{"compound": "Si jump via Si(0)–Si(I)–O in (110) Si/SiO₂ interface model A (entry no. 9: r_Si–Si = 2.43 Å, θ_Si–O–Si = 135°)", "method": "r2SCAN (VASP, on a learned potential's structure)", "reaction energy ΔE for the diffusion step [eV]": -0.680}
{"compound": "As migration along the Si⁰-Si³⁺-O path at the Si(001)/SiO₂ interface under +0.4% strain (model B, entry 5, Si-Si bond length 2.34 Å, Si-O-Si bond angle 137°)", "method": "HSE06 (CP2K, on relaxed structures)", "reaction energy ΔE for the diffusion step [eV]": 1.79}
{"compound": "B hopping along Si⁰-Si³⁺-O at a Si(110)/SiO2 interface, model E (entry 2: Si-Si 2.30 Å, Si-O-Si 121°) with charge +1", "method": "r2SCAN (CP2K, relaxed, force limit: 0.02, mesh: 1)", "reaction energy ΔE for the diffusion step [eV]": 0.510}
{"compound": "Ge hopping along Si¹⁺-Si¹⁺-O at a Si(110)/SiO2 interface, model D (entry 15: Si-Si 2.33 Å, Si-O-Si 128°)", "method": "HSE06 (CP2K, on a learned potential's structure, auxiliary basis: admm-tz2p)", "reaction energy ΔE for the diffusion step [eV]": 0.870}
{"compound": "Si¹⁺–O–Si⁴⁺ hop of lead in model A of the interface between (110) silicon and SiO₂ (crossing path 28, Si–O–Si bond angle of 150°)", "method": "HSE06", "reaction energy ΔE for the diffusion step [eV]": 0.940}
{"compound": "O–Si⁴⁺–O hop of N around site 77 (∠Si–O–Si = 137° and 126°) in model A of a-SiO₂", "method": "HSE06", "reaction energy ΔE for the diffusion step [eV]": -0.710}
{"compound": "S hopping along Si¹⁺-O-Si²⁺ at a Si(001)/SiO2 interface, model A (across 13: Si-O-Si 141°)", "method": "r2SCAN (VASP, relaxed, arrangements: 3)", "reaction energy ΔE for the diffusion step [eV]": 0.380}
{"compound": "phosphorus migrating along Si⁰-Si¹⁺-O at a thick interface between (001)-oriented silicon and SiO₂ (structure G, entry no. 26, 2.33 Å Si-Si bond, 137° Si-O-Si angle)", "method": "HSE06", "reaction energy ΔE for the diffusion step [eV]": -0.910}
{"compound": "one P atom moving from O to O past Ge (in place of Si⁴⁺) at the interface between (001) silicon and SiO₂ (model A, Si-O-Si angles of 167° and 165° around site 32)", "method": "HSE06", "reaction energy ΔE for the diffusion step [eV]": -0.250, "hopping barrier [eV]": 0.6}